Calculated properties

α-quartz silica (space group P3$_{2}$21, trigonal), N-S pair (N$_{\mathrm{O}}$–S$_{\mathrm{O}}$), charge -1, atom: S with 2 Si at 2.05 to 2.14 Å, part of the defect by DFT-r2SCAN => ground-state partial charge on sulfur from Bader analysis -1.40 e